According to r2SCAN+rVV10, In₂ZnSiP₄ (I4̄2m, No. 121) has a magnetization M of 0.00 μ_B/atom.

According to r2SCAN+rVV10, Y₂Si₃ (Immm, No. 71) has a magnetization M of 0.00 μ_B/atom.

According to r2SCAN, Tb2MoSi2 (C2/m) (remark: 4f moments left out) has a magnetization M of 0.00 μ_B/atom.

At the r2SCAN+rVV10 level, HfY₂O₄F₂ (P3̄m1, No. 164) shows a magnetization M of 0.00 μ_B/atom.

At the r2SCAN level, Zn₆Ba₅Li₅K₆RbGeF₃₆ (Cm, No. 8) shows a magnetization M of 0.00 μ_B/atom.

At the HSE06 level, CrAsO₄ (Imma, No. 74) (remark: the magnetic order is undecided) shows a magnetization M of 0.17 μ_B/atom.

According to HSE06, Zn₃CaO₄ (Pmn2₁, No. 31) has a magnetization M of 0.00 μ_B/atom.

At the r2SCAN+rVV10 level, Cs2Ba2SrO4 (R-3m) shows a magnetization M of 0.00 μ_B/atom.

According to r2SCAN, Tc₃Ge (P6₃/mmc, No. 194) (remark: the magnetic order is undecided) has a magnetization M of 0.00 μ_B/atom.

At the r2SCAN level, Al₂GaCuS₅ (C2, No. 5) shows a magnetization M of 0.00 μ_B/atom.

According to r2SCAN, Sc₆Zr₁₄CdB₃₈Bi (P3m1, No. 156) has a magnetization M of 0.00 μ_B/atom.

At the r2SCAN+U level, Sn₈PaCr₈As₇O₄₈ (C2, No. 5) (remark: the magnetic order is undecided) shows a magnetization M of 0.00 μ_B/atom.

According to r2SCAN, Zr3C2N (P4/nmm) has a magnetization M of 0.00 μ_B/atom.

At the r2SCAN+rVV10 level, NaRb₂ (P6₃/mmc, No. 194) shows a magnetization M of 0.00 μ_B/atom.

At the r2SCAN level, Hf₂N₂Po (P2₁/c, No. 14) shows a magnetization M of 0.00 μ_B/atom.

At the r2SCAN+rVV10 level, ScSbSi₂Se₆ (R3, No. 146) shows a magnetization M of 0.00 μ_B/atom.

According to r2SCAN, Hf₂N₂Se (P3̄m1, No. 164) has a magnetization M of 0.00 μ_B/atom.

According to HSE06, Li₂Ba₃O₈ (P1̄, No. 2) has a magnetization M of 0.00 μ_B/atom.

According to r2SCAN, Ru₃Si (P4/mmm, No. 123) has a magnetization M of 0.00 μ_B/atom.

At the r2SCAN level, YAlN2 (Pnma) shows a magnetization M of 0.00 μ_B/atom.

At the r2SCAN+rVV10 level, ordered WTe₀.₅Se₁.₅ (R3m, No. 160) shows a magnetization M of 0.00 μ_B/atom.

According to PBE0, Al2PI2Br (I-4) has a magnetization M of 0.00 μ_B/atom.

At the r2SCAN+rVV10 level, TbSbTe (P4/nmm, No. 129) (remark: 4f moments left out) shows a magnetization M of 0.00 μ_B/atom.

According to rev-vdW-DF2, SbO₅N (P2₁/c, No. 14) has a magnetization M of 0.00 μ_B/atom.